Calculated properties

compound	symmetry	case	theory	result
thiospinel CuV2S4	-	-1% (110) biaxial strain	DFT-r2SCAN	density of states within about 0.4 eV of the Fermi level 0.567 states/eV per atom; spin polarisation near the Fermi level 92.23 %; largest spin moment on one atom 1.554 μB
In3Al3N4Sb2	P3m1, No. 156	-	PBE+D3(BJ)	density of states within about 0.4 eV of the Fermi level 0.205 states/eV per atom